r²SCAN+rVV10 gives Pb4S3Se [P2/m] a lattice constant a of 8.476 Å, a lattice constant b of 5.993 Å and a lattice constant c of 9.476 Å.